Computed values

C11H15NO4 [No. 4] | r²SCAN+rVV10 shifted to the HSE06 gap | refractive index at 589 nm (along b): 1.65 | refractive index at 589 nm (at 49° from a): 1.70 | refractive index at 589 nm (at 40° from c): 1.80
Cs3Sc2Cl9 [No. 167] | r²SCAN+rVV10 shifted to the HSE06 gap | refractive index at 589 nm (across c): 1.78 | refractive index at 589 nm (along c): 1.77
Cs3PuO4(OH)2·3H2O [No. 15] | r²SCAN shifted to the HSE06 gap | refractive index at 589 nm (at 6° from a): 1.65 | refractive index at 589 nm (along b): 1.76 | refractive index at 589 nm (nearly perpendicular to the ab plane): 1.81
CsNpO2(CO3) [No. 194] | r²SCAN shifted to the HSE06 gap | refractive index at 589 nm (across c): 1.64 | refractive index at 589 nm (along c): 1.77
CaSc2O4 [Cmcm] | r²SCAN shifted to the HSE06 gap | refractive index at 589 nm (along a): 2.03 | refractive index at 589 nm (along b): 2.01 | refractive index at 589 nm (along c): 1.99
C11H10Cl2N2NiO [No. 2] | r²SCAN+rVV10 shifted to the HSE06 gap | refractive index at 589 nm (at 33° from b): 1.69 | refractive index at 589 nm (at 40° from c): 1.92 | refractive index at 589 nm (at 56° from c): 1.96
K2NiSnO4 [C2] | r²SCAN+U shifted to the HSE06 gap | refractive index at 589 nm (along b): 1.83 | refractive index at 589 nm (at 7° from a): 1.84 | refractive index at 589 nm (nearly perpendicular to the ab plane): 1.91
EuSc3(BO3)4 [No. 15] | r²SCAN shifted to the HSE06 gap | refractive index at 589 nm (at 37° from a): 1.82 | refractive index at 589 nm (along b): 1.94 | refractive index at 589 nm (at 52° from c): 2.08